ordered Mg$_{0.5}$Zn$_{0.5}$Se (P$\bar{4}$m2, #115), (001) biaxial strain, ε = +1.5% by DFT (LDA) -> atomic volume 23.7 Å3/atom
Hg$_3$BiClI$_2$ (Pm, #6) by PET-MAD-S 1.6 (machine-learned potential) -> atomic volume 37.8 Å3/atom
CdSnTe$_2$ (R$\bar{3}$m, #166) by DFT-PBEsol -> atomic volume 28.9 Å3/atom
CaCu$_2$Sn$_2$ (C2/m, #12), uniaxial strain ∥ [001]: -1.5% by DFT-r2SCAN -> atomic volume 21.0 Å3/atom